Calculated properties

Compound  Space group  Case  Functional  Remark  E_form [eV]
Ba2Pd6SnP  R-3m  neutral Ba vacancy, 30-atom cell, from the pure elements  DFT-r2SCAN  -  3.7
Sn₅Ge₃Si₄  P1  neutral silicon vacancy (next to 1 Si and 3 Sn), 24-atom supercell, referenced to the pure elements  r2SCAN+SOC  doubtful  1.6
VPt2SSe5  -  neutral Se vacancy (site 5 of 5) in a sheet, 27-atom cell, from the pure elements  GAM  doubtful: it includes the strain energy of another functional's geometry  0.1
Al₂AgLiSe₄  I-4  neutral silver-on-aluminum antisite defect (site 1 of 2), 32-atom supercell, referenced to the pure elements  MS0  doubtful: it includes the strain energy of another functional's geometry  4.0
NiV₃Ta₂  R-3m  neutral tantalum-on-nickel antisite defect, 24-atom supercell, referenced to the pure elements  SevenNet-0 (machine-learned potential)  -  1.2
Ge₇Si₅  Pm  neutral silicon vacancy (site 2 of 5), supercell of 24 atoms, under silicon-rich conditions  r2SCAN+SOC  doubtful: it includes the strain energy of another functional's geometry  3.1
Zn₂Co₂Cr  I4/mmm  neutral chromium vacancy, 25-atom supercell, referenced to the pure elements  r2SCAN+rVV10  -  2.3
CsNa2CuO2  I4/mmm  neutral Cs vacancy, 30-atom cell, from the pure elements  DFT-r2SCAN  -  1.4
Ga7P4AsSb2  Cm  neutral Li interstitial, 28-atom cell, from the pure elements  DFT-r2SCAN  -  0.6
Al₃Cu₂NiIr₂  Cmm2  neutral interstitial nitrogen atom, 32-atom supercell, referenced to the pure elements  BLYP  doubtful: it includes the strain energy of another functional's geometry  1.6
CrWNbN₃  Cm  neutral tungsten vacancy, 24-atom supercell, referenced to the pure elements  MACE-MPA-0 (machine-learned potential)  -  1.2
GaZn₃Ag₁₂  P4/mmm  neutral zinc-on-silver antisite defect (site 1 of 5), 32-atom supercell, referenced to the pure elements  DFT-r2SCAN  doubtful  0.0